Computed values

## Re3Ga in Fm-3m, on the lattice of Mn3Ga
HSE results
remark: doubtful
⟨vF⟩: 3.322 10⁵ m/s